DFT results

* As vacancy near the interface of Al2O3 on cation-terminated In0.5Ga0.5As(001), 4.8 Å into the In0.5Ga0.5As from interface 2, the lower cation-terminated (001) face of In0.5Ga0.5As against Al2O3, at a site bonded to 2 Ga + 2 In: HISS (remark: one site in one model; one charge is only metastable; the defect moves or rebonds away from this site; not converged with the cell's size; the same calculation in HSE06 missed its lab check) Et − Ev (-1/-3), In0.5Ga0.5As 1.26 eV